1. Ga₆Co₅Fe (space group C2/m, monoclinic), cadmium incorporated on the gallium sublattice (next to 6 Co and 2 Fe), 1 out of 12: SCAN+rVV10 (remark: doubtful: it includes the strain energy of another functional's geometry) substitution energy 1.95 eV
2. ordered Zr₀.₅Ti₀.₅Pd (space group P4/mmm, tetragonal), (110)-oriented surface, thickness t = 13.0 Å: HSEsol workfunction 3.90 eV
3. Sn₃NiPd₂La₃ (space group P6̄2m, hexagonal), (101̄0)-oriented surface, thickness t = 13.1 Å: HSE06 calculated band gap E_g 0.00 eV
4. Cd2Hg4Se3Te3 (space group Cm), neutral Se-on-Te antisite (next to 1 Cd and 3 Hg), 36-atom cell, from the pure elements: PET-MAD-S 1.6 (machine-learned potential) formation energy E_f -0.16 eV
5. SnZrS₂Se₂ (space group C2/m, monoclinic), antimony incorporated on the tin sublattice, 1 out of 6: rVV10 substitution energy 0.34 eV
6. Zr2Ir3PtSi4 (space group P-4m2), neutral Zr interstitial, 30-atom cell, from the pure elements: PBEsol formation energy E_f 4.38 eV
7. Ca2W2N5 (space group C2/m), (001) surface, 5.7 Å film: HSE06 (remark: doubtful: it includes the strain energy of another functional's geometry) surface energy 0.86 J/m^2
8. AlBaLiF₆ (space group P312, trigonal), (112̄0)-oriented surface, thickness t = 5.1 Å: PBEsol E_vac − E_CBM 1.74 eV
9. Al₈Mg₃Ca (space group P3m1, trigonal), neutral aluminum vacancy (site 3 of 4), 36-atom cell, chemical potentials of the pure elements: LDA (remark: doubtful: it includes the strain energy of another functional's geometry) formation energy E_f 0.80 eV
10. LaSnSe (space group I4/mmm), neutral Sn-on-Se antisite, 30-atom cell, from the pure elements: HSE06 (remark: doubtful: it includes the strain energy of another functional's geometry) formation energy E_f 1.75 eV
11. In₃MnBa (space group Pm3̄m, cubic): PET-OMat-S (machine-learned potential) V/N 27.3 A^3/atom
12. Ti₃Te (space group Pm3̄m, cubic), (111)-oriented surface, thickness t = 9.4 Å: LDA calculated band gap E_g 0.00 eV
13. Sr2Rh2GeSi (space group P4mm), K substituting for Sr (next to 4 Rh and 4 Si), 1 in 8: PBEsol DOS within ~0.4 eV of E_F 0.530 states/eV per atom
14. InZnAg₅ (space group P4/mmm, tetragonal): r2SCAN DOS within ~0.4 eV of E_F 0.326 states/eV per atom
15. MnP-type PtSi, indium incorporated on the platinum sublattice, 1 out of 16: r2SCAN+SOC (remark: doubtful: it includes the strain energy of another functional's geometry) substitution energy 3.58 eV
16. Ta3Sn (space group Pm-3n), Y substituting for Ta, 1 in 24: MS-PBEl DOS within ~0.4 eV of E_F 0.957 states/eV per atom
17. Si₂Se, neutral silicon-on-selenium antisite defect in a sheet, cell size N_atoms = 24: r2SCAN E_vac − E_CBM 4.63 eV
18. NbVO₄ (space group C2/m, monoclinic), (110)-oriented surface, thickness t = 3.7 Å: r2SCAN+D3(BJ)-ATM valence band maximum below the vacuum level 5.09 eV
19. Mo4Ni3 (space group Cmmm): r2SCAN (remark: doubtful: the cells may be in different spin or electronic states, so their differences needn't come from the stated change) DOS within ~0.4 eV of E_F 1.090 states/eV per atom
20. RuTiBa₂O₆ (space group Fm3̄m, cubic): SevenNet-0 (machine-learned potential) shear modulus (VRH average) 72.53 GPa, VRH-averaged elastic modulus E 187.6 GPa, elastic modulus C11 234.7 GPa, elastic modulus C12 109.9 GPa, elastic modulus C44 80.17 GPa, highest Γ-point phonon frequency of the simulation cell 670.6 cm^-1
21. TiPdIn, (10-10) film, about 8 Å thick: HSE06 (remark: doubtful: the average over energy may be far from the value at the Fermi level itself, and can even change the other way) DOS within ~0.2 eV of E_F 0.783 states/eV per atom
22. Co2NiCu2 (space group R-3m): r2SCAN lattice parameter a 2.476 Å, cell length c 31.10 Å, density ρ 9.161 g/cc, mean nearest-neighbor separation 2.476 Å, shortest interatomic distance 2.476 Å
23. PbCsAs (space group R3m, rhombohedral), (010)-oriented surface, thickness t = 6.5 Å: r2SCAN surface energy 0.29 J/m^2
24. CdNaRbO₂ (space group C2/c, monoclinic): PBEsol directionally averaged hole effective mass (harmonic mean) 1.165 m₀, shear modulus (VRH average) 9.58 GPa, VRH-averaged elastic modulus E 27.03 GPa, Hill-averaged Poisson ratio 0.411, polycrystalline longitudinal sound velocity 3.675 km s⁻¹, v_t (polycrystal) 1.431 km s⁻¹